Computed values

HSE06 hybrid DFT predicts that CuLa2N3 (Immm) ((100) biaxial strain, ε∥ = +2.4%, ε⊥ = 0) (remark: doubtful) has a spin polarisation of the electronic states near the Fermi level of -63.67 %.
MS-PBEl gives hexagonal-diamond Ge (P6_3/mmc) (+1.5% biaxial strain parallel to (11-20)) (remark: doubtful: the result may have an error that comes from the set-up or the analysis) an energy relative to the unstrained structure of 9.456 meV/atom.
OFR2 gives ordered ScP0.5As0.5 (R-3m) a DOS near EF (about ±0.2 eV) of 0.123 states/eV per atom.
WC predicts that Pb2Nb3Ti3 (R32) (at the lattice parameters of Ti3Nb3Pt2) has a calculated band-gap energy of 0.00 eV.
r2SCAN meta-GGA gives MnFe2Pt2Co (P4/mmm) a total magnetic moment per atom of 2.15 μB per atom.
HSEsol gives C8H8ClNO6 (P-1) (pressure: 4 GPa) a calculated band-gap energy of 3.23 eV.
DD-r²SCANH gives Li2Si3O7 (Pbcm) (+1.6% uniaxial strain along [100]) a calculated Eg (direct) of 9.864 eV.
r2SCAN meta-GGA predicts that CdIn4S3 (P2/c) has a ΔEf of -0.40 eV atom⁻¹.